- bare Co(0001), ordered monolayer of the carboxylic acid C13H23F3O2 (R-COOH → RCOO* + ½ H2, R = 12,12,12-trifluorododecyl), 3.81 molecules per nm², 1 per cell: optB88-vdW on rev-vdW-DF2 geometries (remark: this kind of calculation missed its lab check; such changes were mostly too negative; noisy by about 0.05 eV) work function change upon coating -0.51 eV
- β-Si₃N₄(0001) terminated with 6.0 NH₂ and 6.0 NH groups per nm², reaction Si-N-H* + Ti(NMe2)4 → Si-N-Ti(NMe2)3* + HNMe2 (next cycle's ligand exchange; following N-H* + SiCl4 → N-SiCl3* + HCl and then N-SiCl3* + NH3 → N-SiCl2(NH2)* + HCl and then N-SiCl2(NH2)* + NH3 → N-SiCl(NH2)2* + HCl and then N-SiCl(NH2)2* + NH3 → N-Si(NH2)3* + HCl; the grafted Si is bonded to one NH of the surface), cell area 1.50 nm²: r2SCAN+rVV10 (remark: not checked against measurements) E_ads before reaction (negative = bound) -0.74 eV, reaction energy after byproduct desorption, relative to the separated reactants -0.54 eV, ΔE (separated reactants → adsorbed products, before desorption) -0.39 eV
- the aqueous oxidation of the Si-H bond of Si(OSiH3)(SiH3)2-H (a cluster model of silicon's native oxide) by H2O2 with HCl, 3 further explicit waters, etchant at 1 mol/L, its parts already together, multistep oxidation: ωB97M-V/SMD//B3LYP-D4 (remark: this method missed its lab check) electronic energy ΔE of the prereaction complex referenced to the free reactants -24.6 kJ/mol, electronic energy of the first transition structure (Si–O formation accompanied by 2 H transfers) measured from the reactants at infinite separation 46.9 kJ/mol, ΔE_elec of the intermediate (adduct) vs. separated reactants 46.7 kJ/mol, electronic energy of the second transition state relative to the separated reactants, H-O forms, Si-H breaks, O-O breaks and H transfer 71.3 kJ/mol, electronic energy of the post-reactive complex measured from the reactants at infinite separation -491.9 kJ/mol
- SiO₂ (nitrided) on SiC (4H polytype, (11-20) plane), Si atom (bonded to 4 O at 1.60 to 1.64 Å; 6.1 Å from the defect's centre; 3.5 Å into the amorphous SiO2 from the other interface) at interstitial H (charge +1; 3.1 Å into the amorphous SiO2 from the interface) in a stack: HSE06 ΔSCF (remark: atoms' shifts narrowly missed their lab check; one small model of the interface; the frozen core made Si's shifts 12% too large in test molecules) change in the same atom's Si 2p binding energy on introducing the defect 0.48 eV
- GaN(10-10) with one OH on each top Ga and one H on each top N, with adsorbed WF₆, molecularly adsorbed at 1.01 per nm²: HSE06-D3//r2SCAN+rVV10 (remark: not checked against measurements; at best metastable, as a reacted form is lower in r2SCAN+rVV10; a bond of the surface opens) electronic adsorption energy ΔE_ads, exothermic negative -1.42 eV
- amorphous indium gallium zinc oxide with an atomic ratio of In:Ga:Zn = 1:1:4, O atom (bonded to 1 In and 3 Zn; 2.87 Å from the defect) at interstitial H (charge -1; as a hydroxyl; nearest metals Zn at 2.5 Å, Zn at 2.7 Å, Zn at 2.8 Å, Zn at 2.8 Å and Ga at 3.0 Å): r²SCAN (remark: such values missed their lab check; a learned potential made the glass; metals trap two of the electrons, and in HSE06 such forms are almost never as stable as charge +1) C_Q(¹⁷O) -2.00 MHz, quadrupolar asymmetry parameter η_Q 0.47
- amorphous indium gallium zinc oxide with an atomic ratio of In:Ga:Zn = 2:1:3, In atom (bonded to 5 O; to 6 O without the defect; 2.36 Å from the defect) at an O vacancy (charge +2; the missing O was bonded to 1 In, 1 Ga and 2 Zn; nearest metals Zn at 2.1 Å, Zn at 2.3 Å, In at 2.4 Å, Ga at 2.4 Å and Zn at 3.3 Å): r²SCAN (remark: such values missed their lab check, which had only other elements; a learned potential made the glass) ¹¹⁵In NQCC (C_Q) 225 MHz, quadrupolar asymmetry parameter η_Q 0.64
- Ti2N (P42/mnm), interstitial B, another low site, B takes a site of N and pushes that atom out, B next to 6 Ti, host N displaced off the lattice sites, 0.04 Å from the nearest ideal N site: RPBE on rescaled r2SCAN geometries (remark: not checked against measurements) ZPE-uncorrected site energy measured from the r2SCAN-preferred boron site (coordination of 6 Ti and 2 N) 0.07 eV
- adsorbed Fe4 cluster on the basal plane of monolayer 1T-PtSe₂, unreacted on the surface: HSE06+D3(BJ)//r2SCAN+rVV10 (remark: the same calculation in r2SCAN+rVV10 missed its lab check; rests on an intact structure that is metastable against reacting with the surface; the flat form isn't level) total energy difference, heaped or upright configuration minus flat-lying configuration 0.18 eV
- amorphous In-Ga mixed oxide with a molar In-to-Ga ratio of 1:1, In atom (bonded to 4 O and 1 H; to 5 O without the defect; 1.84 Å from the defect) at interstitial H (charge -1; as H on metal; nearest metals Ga at 1.7 Å, In at 1.8 Å, Ga at 2.7 Å, In at 3.1 Å and Ga at 3.3 Å): r²SCAN (remark: not checked against measurements; a learned potential made the glass; usually not the lowest form at this charge; includes a lasting rearrangement of the glass; without the cell's charged background, about 0.2 eV higher per unit of positive charge; with the core hole its sign may differ) initial-state In 1s core-level shift (CLS) from the mean In binding energy in the defect-free film 0.76 eV, In 1s binding energy shift in the initial-state approximation, relative to the same atom without the defect 0.69 eV
- (001) face of monoclinic HfO₂, reconstructed while bare and then modified by replacing O with 2 F at 0.9 per nm², recoil ejection of HfF from the surface, HfF (bridging ligands included) given a 23.85 eV kick normal to and out of the surface, 6 Hf-O and 1 F-Hf bonds to the surface, Hf lying 1.42 Å below the top atom, 1.06 nm² lateral cell, 0 K, one MD run: r2SCAN molecular dynamics potential energy gain after 10.56 fs 2.19 eV, potential energy gain after 22.54 fs 4.19 eV, potential energy gain after 35.19 fs 5.68 eV, potential energy gain after 48.82 fs 8.92 eV, potential energy gain after 64.29 fs 11.10 eV, potential energy gain after 80.13 fs 12.46 eV
- O vacancy with 2 N in place of 2 O beside it near the interface of orthorhombic Hf0.5Zr0.5O2(100) on amorphous Al2O3, a-Al₂O₃ side of interface 1, d = 0.0 Å: HSE (remark: one site in one model; a lower structure may be missing; involves a charge at which two N have bonded as N2 or its anion; includes a wider rearrangement of the stack; not checked against measurements) passivation reaction energy (negative if exothermic) exchanging atoms with N2 molecules and O2 molecules (Fermi level at mid-gap of orthorhombic Hf0.5Zr0.5O2) 7.92 eV